Task: estimate the r2SCAN meta-GGA result for Ti7Co6 in R-3m, rhombohedral.
Answer: shortest Ti–Co distance 2.41 angstrom and Ti–Ti nearest-neighbor distance 2.59 angstrom

Q: What does r2SCAN+U give for LiPbPuCl6 in P-31c, trigonal?
A: The shortest Li–Cl distance is 2.59 angstrom, the shortest Pu–Cl distance is 2.73 angstrom and the shortest Pb–Cl distance is 2.91 angstrom.

Task: estimate the r2SCAN meta-GGA result for La6CoRh2Au in R3, rhombohedral.
Answer: shortest La–Co distance 2.76 angstrom, shortest La–Rh distance 2.88 angstrom and shortest Rh–Au distance 3.00 angstrom

Task: estimate the r2SCAN meta-GGA result for Cu5Au4Ga in P-1, triclinic.
Answer: shortest Au–Ga distance 2.62 angstrom, shortest Cu–Au distance 2.64 angstrom and Cu–Cu nearest-neighbor distance 2.64 angstrom